Calculated properties

| Crystal | Case | Method | Remark | Result |
|---|---|---|---|---|
| a-SiO₂ with 4.1 surface OH sites per nm² | etch step (*O)SiF3 + PF5(g) → *OPF4 + SiF4(g) (PF5 breaking the last Si-O back bond; once the site has reacted with 2 HF), reacting Si initially has nearest neighbors F at 1.56, 1.57 and 1.57 Å and O at 1.60 Å and loses its bond to the one at 1.60 Å, 1.45 nm² cell | rev-vdW-DF2//r2SCAN+rVV10 | r2SCAN+rVV10 missed its lab check on barriers; one patch of a glass that a learned potential made; one site of one small amorphous model; the surface is metastable, as it has a lower form | reaction barrier measured from the adsorbed initial state 1.29 eV; barrier height relative to the separated reactants 0.95 eV; reverse barrier from the adsorbed products 1.07 eV; overall activation energy (maximum energy rise from any state to any later state, desorption included) 1.29 eV |
| Si(111) with every top Si atom bearing a single H | etch step (*Si)Si(OH)3 + H2O(g) → *SiH + Si(OH)4(g) (H2O breaking the last Si-Si back bond), periodic surface cell, 1.15 nm² in area | RPBE//r2SCAN+rVV10 | r2SCAN+rVV10 missed its lab check on barriers; the reference surface relaxed to a lower form | reaction barrier with respect to the adsorbed reactant 1.42 eV; TS energy relative to separated reactants 1.22 eV; reverse barrier from the adsorbed products 2.11 eV |